formula, space group, observed, theory, result
NaSrTi2VSiO10, "C2, #5", -, DFT (r2SCAN), mass density 3.76 g/cc; energy above the convex hull of competing phases 19 meV per atom; atomization energy per atom 6.18 eV per atom
Ge2TeI2, "R-3m, #166", -, r2SCAN+rVV10, mass density 5.51 g/cc; atomization energy per atom 2.88 eV per atom
YPd2Be5, "P-6m2, #187", -, DFT-PBEsol, mass density 6.07 g/cc; density of states at the Fermi energy 0.42 per eV per atom
caesium lead fluoride, "Amm2, #38", CsPbF3 (Pm-3m): density 6 g/cm³, r2SCAN+rVV10, mass density 6.06 g/cc; energy above the convex hull of competing phases 16 meV per atom; atomization energy per atom 4.04 eV per atom